First-principles data

## BCl₃ on free-standing monolayer MoS₂ with 1/16 of the top-layer S atoms removed, molecular adsorption, coverage 0.72 nm⁻²
r²SCAN+rVV10 results
Bader charge on the adsorbate (net, positive for electron loss): -0.01 e
shift in the local vacuum level above the surface upon adsorption: -0.02 eV

## monoclinic hafnium dioxide, Va(O)-In(Hf), charge +2, spin 1/2, on the O site with 3 Hf at a mean 2.08 Å, about C1 symmetry, nucleus: In with 6 O at 2.09 to 2.22 Å, part of the defect, 2.2 Å from the atom with the most spin
DD-PBE0 on HSE06 geometries results
remark: the sign means little, as η is near 1
NQCC of ¹¹⁵In: -210 MHz

## reaction Rh(cod)(Cp)* → Rh(cyclo[CH2CH2CHCHCH2CHCHCH])(Cp)* + H* on Rh(211), cod: 1,5-cyclooctadiene
RPBE//rev-vdW-DF2 results
remark: the reactant is unbound in this method, so this means little
reaction barrier measured from the adsorbed reactant: 0.53 eV

## amorphous InGaZnO4 (cooled at 3 K/ps), O atom (bonded to 1 In, 1 Ga and 1 Zn; 3.14 Å from the defect) at an O vacancy (charge 0; the missing O was bonded to 3 In; nearest metals In at 1.9 Å, In at 2.0 Å, In at 2.1 Å, Zn at 2.9 Å and Ga at 3.4 Å)
LAK on r²SCAN geometries results
remark: such values missed their lab check; a learned potential made the glass
oxygen-17 quadrupolar coupling C_Q: 3.66 MHz

## SiHCH₃ dissociation into CH₃ and SiH on the Si-terminated (011) surface of IrSi (lattice axes b < a < c)
r²SCAN+rVV10//rev-vdW-DF2 results
remark: not checked against measurements
energy of reaction with all species adsorbed separately: 0.02 eV

## PdSi (Pnma), jump of one host Si atom into a neighboring Si vacancy, 2.76 Å jump with fractional vector -0.35, -0.5, -0.14
r²SCAN + a wind-force scattering model results
remark: this method missed its lab check; its sign is often wrong in transition metals
electron-wind coefficient K = Z*_wind ρ for current along the jump (negative for a push along the electron flow): -130 μΩ·cm
electron-wind coefficient K = Z*_wind ρ for current along a (negative for a push along the electron flow): -88 μΩ·cm
electron-wind force coefficient K, Z_wind × ρ, b-axis current (minus sign means driven along the electron flow): -192 μΩ·cm

## single Sn atom on freestanding monolayer 1H-MoS₂ with an O_S substitutional defect in the upper face, at its adsorption site for approach from above, sheet supercell of 81 atoms
HSE06+rVV10 on r²SCAN+rVV10 geometries results
ε_HOMO relative to E_vac on the atom's side: -4.58 eV
E_LUMO − E_vac (atom side): -4.21 eV

## interstitial C at the coincidence interface of NiAl(110) with two sheets of graphene, most stable site, one solute atom per 1.04 nm², matched at 9:20 surface cells, rotated by 30°, graphene strained by 0.8% and -1.2%
r²SCAN+rVV10 results
remark: an idealized interface, with no sites tried inside the graphene
d_min(C-Ni) at the C solute: 1.79 Å
d_min(C-Al) at the C solute: 2.05 Å
atoms-in-molecules (AIM) charge of the C solute atom: -1.91 e
Hirshfeld magnetic moment on the C solute atom: 0.00 Bohr magnetons
V_Voronoi of the C solute: 11.4 Å^3

## a-Al₂O₃ with an OH site density of 7.2 sites/nm², reaction O-H* + Mo(PhEt)2 → O-Mo(PhEt)(PhEt·H)* (Mo(PhEt)2 = bis(ethylbenzene)molybdenum) at a full inhibitor layer of bis(dimethylamino)dimethylsilane (bound by SiMe2(NMe2)2 + H* → SiC4H12N* + C2H7N; 1.8 per nm²), less one molecule per cell,, 1.11 nm² slab cell, gas phase at 10 Pa
transition-state theory on rev-vdW-DF2//r²SCAN+rVV10 results
remark: not checked against measurements; an unconfirmed saddle; crowded by its periodic images; one patch of a glass that a learned potential made; the product can fall back, so it assumes a further step that takes 1 s; the slab has a lower form; with estimated vibrations
log10 of the site-normalised net rate (s⁻¹) at 150 °C, parallel reactions not considered: -16.6
log10 of the site-normalised net rate (s⁻¹) at 250 °C, parallel reactions not considered: -16.5
log10 of the site-normalised net rate (s⁻¹) at 350 °C, parallel reactions not considered: -16.5

## BN (F-43m), C on B's site, charge -1, C relaxed off the site, no free-carrier scattering, 1e20 defects/cm³
HSE06 (partly with r²SCAN force constants) + T-matrix and Boltzmann transport results
remark: the same calculation in r2SCAN missed its lab check on dopants that give free carriers
mode-averaged phonon scattering rate at 3 THz due solely to defect-induced mass disorder: 0.00020 ns⁻¹
mode-averaged phonon scattering rate at 4 THz due solely to defect-induced mass disorder: 0.00064 ns⁻¹
mode-averaged phonon scattering rate at 6 THz due solely to defect-induced mass disorder: 0.0035 ns⁻¹
mode-averaged phonon scattering rate at 8 THz due solely to defect-induced mass disorder: 0.012 ns⁻¹
mode-averaged phonon scattering rate at 12 THz due solely to defect-induced mass disorder: 0.085 ns⁻¹
mode-averaged phonon scattering rate at 16 THz due solely to defect-induced mass disorder: 0.45 ns⁻¹

## magnesia (MgO) (Fm3̄m), point defect Sc(Mg), +1 charge state, 1 × 10²⁰ defects per cm³, at 300 K within the relaxation time approximation, excluding scattering by free carriers
PBEsol (partly with r²SCAN force constants) + T-matrix and Boltzmann transport results
remark: the same calculation in r2SCAN missed its lab check on dopants that give free carriers; the defect's scattering is probably a little low
50% accumulation frequency of the lattice thermal conductivity: 6.1 THz
phonon mean free path at 50% cumulative thermal conductivity: 36 nm

## splitting of chemisorbed CH₃ into adsorbed CH₂ and a hydrogen adatom on Si-terminated NbSi₂(101̄2)
harmonic transition-state theory on r²SCAN+rVV10//rev-vdW-DF2 results
remark: the same calculation in rev-vdW-DF2 missed its lab check on barriers; the barrier may be too low, as DFT didn't follow the whole path
log10(k_f/s⁻¹) at 200 °C: 4.1
log10(k_f/s⁻¹) at 300 °C: 5.6
log10(k_f/s⁻¹) at 400 °C: 6.7
log10 of the backward rate constant in site⁻¹ s⁻¹ at 300 °C and unit coverages: 5.6

## gaseous BCl(PH3), name: chloro(phosphine)boron
PBE0-D3(BJ)//ωB97X-D3(BJ) results
remark: not checked against measurements
vertical detachment energy of the rearranged anion: 0.89 eV

## SnF₄(001), reaction Sn* + 4 F* + 2 Hacac(g) → Sn vacancy + SnF2(acac)2(g) + 2 HF(g) at a top Sn atom (originally bonded to 6 F), lateral cell area of 1.65 nm²
rev-vdW-DF2//r²SCAN+rVV10 results
remark: r2SCAN+rVV10 missed its lab check on which materials etch
ΔE_rxn per atom removed (overall reaction): 2.52 eV

## Ga₂O₃ in the amorphous phase, Ga atom (neighbours O at 1.86, 1.87, 1.95 and 2.17 Å; H at 1.57 Å; nearest metal Ga at 2.85 Å; 1.58 Å from the defect) at interstitial H (charge -1; as H on metal; nearest metals Ga at 1.6 Å, Ga at 2.8 Å, Ga at 2.9 Å, Ga at 3.0 Å and Ga at 3.2 Å)
r²SCAN results
remark: not checked against measurements; a learned potential made the glass; usually not the lowest form at this charge; without the cell's charged background, about 0.2 eV higher per unit of positive charge; with the core hole its sign may differ
Ga 1s BE shift (initial state only) vs. mean Ga BE of the defect-free film: -0.48 eV
initial-state ΔBE(Ga 1s) vs. the same atom without the defect: -0.84 eV

## clean Si(001)-2x1, one subsurface P just under the site, reaction PH3(g) → PH2* + H* (dissociative adsorption) at the two atoms of one dimer (bare Si and bare Si), 2.36 nm² slab cell
r²SCAN+rVV10 results
remark: this method missed its lab check on barriers
ΔE_TS with reactants at infinite separation as reference: -0.61 eV
reverse barrier: 1.84 eV

## the reaction CHC* → C2* + H* on Al/Ir-terminated IrAl(110)
RPBE//rev-vdW-DF2 results
reaction barrier measured from the adsorbed reactant: 1.14 eV

## product complex of the gas-phase ligand exchange Cu(iPr-amd) + Al(CH3)2Cl → CuCl + Al(iPr-amd)(CH3)2, singlet; iPr-amd: N,N'-diisopropylacetamidinate
ωB97X-D3(BJ) results
distance between the Al and N atoms that become bonded in the reaction: 1.91 Å
Al–N Mayer BO (bond made in the reaction): 1.44

## interstitial H in amorphous In-Ga-Zn-O with an In:Ga:Zn atomic ratio of 1:3:2, S3 (168-atom structural model)
r²SCAN + transition-state theory results
remark: a learned potential made the glass; not checked against measurements
H/D diffusivity ratio, D_H/D_D, at 100 °C: 3.3
H/D diffusivity ratio, D_H/D_D, at 200 °C: 2.4
H/D diffusivity ratio, D_H/D_D, at 300 °C: 2.0
H/D diffusivity ratio, D_H/D_D, at 400 °C: 1.8

## wurtzite AlN(0001) thin-film capacitor with its top and bottom V(110) electrodes shorted together, 8 cation monolayers, single-domain state, abrupt contacts to body-centred cubic V strained onto the film
PBEsol with a finer k-mesh on r²SCAN+rVV10 geometries results
remark: the same calculation in r2SCAN+rVV10 missed its lab check; includes any change in the interface's bonding
change in the interfacial barrier E_C − E_F on ferroelectric switching (P away from minus toward the electrode): -0.96 eV

## free pair of neutral scandium and mercury atoms, b = 0 trajectory on the lowest electronic state found, as a function of relative translational energy
scalar-relativistic ωB97M-V results
remark: not checked against measurements
closest-approach distance at 1000 eV: 0.642 Å
closest-approach distance at 3000 eV: 0.4548 Å

## free-standing 1T-PtSe₂ ML with NH in place of one Se atom
HSE06 results
remark: such sites, shapes and spins missed their lab check
net spin polarization N_↑ − N_↓ in the 0 charge state: 0.0 Bohr magnetons

## aqueous half-reaction [Au(C2O4)(OH)(H2O)] + 2 e⁻ ⇌ [Au(C2O4)(OH)]²⁻ + H2O, ligand, in any protonation state: oxalate
ωB97M-V/C-PCM//B3LYP-D4 with no outer waters and a literature proton hydration energy results
remark: the same calculation in ωB97M-V/SMD missed its lab check
standard redox potential (vs. SHE): 1.10 V

## coincidence interface of Rh(111) with Al-terminated α-Al2O3(0001), commensurate 3:1 interface supercell, rotated 30°, Al₂O₃ strained -2.2%/-2.2%
r²SCAN+rVV10 results
remark: the same calculation in r2SCAN missed its lab check; an idealized interface
work of adhesion per unit area: 1.95 J/m²